DFT results

- Br6CrGe2 (space group C2/m): HSE06 magnitude of the largest Cr magnetic moment within atomic spheres 3.54 μB
- CsAuSe2 (space group Cmcm): r2SCAN+rVV10 conduction-band density-of-states effective mass 1.5 m_0, effective conduction band density of states (300 K) 4.6e+19 cm⁻³, energy distance from the lowest conduction band to the next 0.00 eV, effective mass of a hole (m*_h) 1.3 m_0, DOS effective mass m*_DOS (holes) 3.3 m_0, valence band effective density of states N_v at 300 K 1.5e+20 cm⁻³
- AgMgO4P (space group I-4): HSE06 theoretical minimum vertical gap between the valence and conduction bands 4.70 eV, bandgap calculated with spin–orbit coupling (SOC) 4.10 eV
- HgO6OsSr2 (space group R3): HSE06 magnitude of the largest Os magnetic moment within atomic spheres 0.79 μB, magnitude of the largest O magnetic moment within atomic spheres 0.21 μB
- GaIr2Sr2Zn3 (space group Cm), Mössbauer signal from 193Ir nuclei: r²SCAN ⟨δ⟩ relative to Ir metal 0.90 mm/s
- BiFSe2Sr (space group P4/nmm): r2SCAN+rVV10 number of 6s electrons per bismuth atom in filled states 1.9, normalized first moment of the occupied Bi 6s projected density of states about the VBM -10.35 eV, number of 6p electrons per bismuth atom in filled states 2.1, normalized first moment of the occupied Bi 6p projected density of states about the VBM -3.12 eV, number of 4p electrons per selenium atom in filled states 4.8, normalized first moment of the occupied Se 4p projected density of states about the VBM -1.70 eV
- C2CoTh (space group Amm2): r²SCAN magnitude of the Co quadrupole coupling constant 44.8 MHz, highest Co NQR frequency 9.59 MHz, principal component of the electric field gradient at the carbon site -1.82 ×10²¹ V/m², (V_xx − V_yy)/V_zz at the C site 0.83
- YPt5Ge2 (space group Immm): r²SCAN average interband contribution to Im(ε) in the 800–2500 nm range 33
- FeNi2Zn (space group Pmmm): r²SCAN intensity reflection coefficient at 450 nm 59 %, intensity reflection coefficient at 550 nm 56 %, intensity reflection coefficient at 633 nm 59 %, intensity reflection coefficient at 650 nm 60 %
- Heusler Co2GaHf: r²SCAN mean Co Bader volume 14.0 Å3, mean Hf Bader volume 12.7 Å3, mean Ga Bader volume 13.8 Å3
- C11H10O2 (space group P21): r2SCAN+rVV10 E_above_hull 188 meV/atom, cohesive energy 5.12 eV atom⁻¹, crystal density 1.43 g/cm^3
- BiO3Y (space group R-3): r2SCAN + SOC valence-band spin splitting 0.00 meV, valence-band spin-splitting coefficient α 0.00 eV Å, spin-orbit-induced spin splitting in the conduction band 0.00 meV, conduction-band spin-splitting coefficient α 0.00 eV Å
- AlAsSZn (space group R3m): GW (G₀W₀@r2SCAN) theoretical minimum vertical gap between the valence and conduction bands 2.68 eV, quasiparticle renormalization factor Z at the VBM 0.79, quasiparticle weight at the conduction band minimum 0.81, bandgap calculated with spin–orbit coupling (SOC) 2.59 eV, theoretical lowest direct energy gap with spin–orbit effects 2.59 eV
- InSbSe (space group Cm): HSE06 theoretical bandgap 1.1 eV
- AlBiO6Sb (space group P-31c): r²SCAN cell volume per atom 12 Å3/atom
- Ca3Cu4Ge4 (space group Immm): r²SCAN mean Ca Bader volume 13.9 Å3, mean Cu Bader volume 17.7 Å3, mean Ge Bader volume 24.2 Å3